DFT results

Fe4Pt4AlGa [P2/m] by r2SCAN meta-GGA => magnetization M 1.3 μB/atom
SrFe2C2 [I4/mmm] by GGA-PBEsol => elastic constant C33 184.5 GPa, elastic constant C44 43.45 GPa, polycrystalline Poisson's ratio ν (Hill average) 0.251, longitudinal wave speed cL in a polycrystal 6.368 km s⁻¹, S-wave velocity of the polycrystalline material 3.672 km s⁻¹, Debye temperature (elastic) 524.4 K
PbO2 [I41/amd] by GGA-PBEsol => D_calc 8.202 g/cm^3, mean NN distance 2.171 Å, lattice parameter along the a axis 4.239 Å, lattice constant c 10.78 Å, min. NN distance for Pb 2.171 Å [experimental value: PbO2 (P42/mnm): density = 9.643 g/cm³ (293 K)]
ordered PbGe0.75Sn0.25 [R3m] by GGA-PBEsol => formation energy from the elements 0.2 eV/atom
Rb [I4/mmm] by MS2 (remark: doubtful: it includes the strain energy of another functional's geometry) => energy relative to bcc 0.010 meV per atom
Ag2LiAsTe2Se2 [C2] by r2SCAN meta-GGA (remark: doubtful: the gap is so narrow that the bands may be inverted) => average electron effective mass 0.46 m_e
MgHfPtZn [F-43m], (001)-plane biaxial strain: +1.5% by HSE06 hybrid DFT => mean atomic volume 17 Å^3/atom
ordered Fe3Al0.5Ga0.5Si2 [I4/mmm] by DFT-LDA (remark: doubtful: it includes the strain energy of another functional's geometry) => ΔH_mix relative to Fe3AlSi2 (P4/mmm) and Fe3GaSi2 (P4/mmm) -1.511 meV per atom
RuCoAl [Cmcm], (001)-plane biaxial strain: +1.6% by GGA-PBEsol => magnetization M 0.7 μB/atom
Pd3O4 [Cmmm] by GGA-PBEsol => mean atomic volume 12 Å^3/atom
Ti3Zn2Cd [Cmmm], at the lattice parameters of Ti3Zn2Ga by r2SCAN meta-GGA => electronic DOS in a window of about ±0.2 eV centered on the Fermi energy 0.520 states/eV per atom, spin polarisation near the Fermi level 7.77 %, maximum local spin moment 0.767 μB
SrCu3S4 [Cmmm] by GGA-PBEsol => formation energy from the elements -0.6 eV/atom